We ran PBEsol on Fe4Pt4NiPd3 in P1 (remark: doubtful: it includes the strain energy of another functional's geometry) and found that its energy of mixing from FePtNi and FePtPd in the Cm structure is 17.66 meV/atom.